Calculations on NbAlCo in P63/mmc (on the lattice of NbRuCo) with hybrid DFT (HSE06) yield a spin polarisation near the Fermi level of -42.19 % and a largest spin moment on one atom of 1.647 μB. Calculations on C4H11NO2Te in Pmn2_1, no. 31 (at 1.5 GPa) with r2SCAN+D3(BJ) yield a lowest optical phonon at the zone centre (negative if imaginary) of 59.60 cm⁻¹. Calculations on ordered In0.75Al0.25Sb in P2/m, no. 10 with PET-MAD-S 1.6 (machine-learned potential) yield a volume of 26.9 Å³/atom. With hybrid DFT (HSE06), we obtain for AuNb in P4/mmm, no. 123 a volume of 17.3 Å³/atom. With DFT (PBEsol), we obtain for B4NbZr2 in Immm, no. 71 a reflectance at 589 nm of 52.88 %, a refractive index at 589 nm of 3.393, an extinction coefficient at 589 nm of 3.083, a refractive index at 193 nm of 2.149 and an extinction coefficient at 193 nm of 2.210. Calculations on CoIrNiV in Pmmm, no. 47 with DFT (PBEsol) yield a formation energy of -0.32 eV/atom. With DFT (r2SCAN), we obtain for BaCdGa2Pt in I-4m2, no. 119 (-0.75% [110] uniaxial strain) a lattice constant a of 4.590 Å, a lattice constant c of 10.95 Å, a density of 8.416 g/cm³, a mean distance to the nearest neighbour of 2.823 Å, a shortest distance from Ba to its first shell of neighbours of 3.527 Å and a longest distance from Ba to its first shell of neighbours of 3.571 Å. Calculations on HfN2VZr in Cm, no. 8 with AM05 (remark: doubtful: it includes the strain energy of another functional's geometry) yield a formation energy of -1.47 eV/atom. With DD-r2SCANH, we obtain for niobium oxydiiodide (NbOI2) in C2/m, no. 12 a calculated smallest direct gap of 1.732 eV. Calculations on Cu3Ni2Pt in Amm2, no. 38 with PET-OMat-S (machine-learned potential) yield a formation energy of -0.04 eV/atom. Calculations on Mo3Rh in Pm-3n with DFT (PBEsol) yield a volume of 15.0 Å³/atom. Calculations on As2BGa in R3m, no. 160 with DFT (r2SCAN) yield a volume of 18.1 Å³/atom. With DFT (r2SCAN), we obtain for MgSnS3 in C2/c an electron effective mass of 0.27 m_e. Calculations on ordered Si0.125Ge0.875P2 in R-3, no. 148 with PET-OMat-S (machine-learned potential) (remark: without LO-TO splitting) yield a highest zone-center phonon of 469 cm-1. With r2SCAN+SOC, we obtain for Ag2Al6MoNi in Amm2, no. 38 a calculated band gap of 0.00 eV. With DFT (LDA), we obtain for F6GaKNi in P312, no. 149 (120° spin spiral) a largest spin moment on one atom of 1.622 μB and an energy relative to the parallel start of -0.856 meV per Ni atom.